Computed values

Task: estimate the DFT (PBE) result for a (0 1 0)-oriented orthorhombic Sc2Pt3Si2 surface in Pbam, #55 (4.4 Å film).
Answer: work function 3.8 eV

Task: estimate the r2SCAN meta-GGA result for a (0 1 0)-oriented monoclinic In4NPAs2 surface in Cm, #8 (8.3 Å film) (remark: doubtful: it includes the strain energy of another functional's geometry).
Answer: surface energy 0.5 J/m2